{"compound": "fluorite-type SiO2", "space_group": "Fm-3m", "method": "WC", "remark": "doubtful: it includes the strain energy of another functional's geometry", "total-energy difference E − E_P6222 [meV atom⁻¹]": 859.5}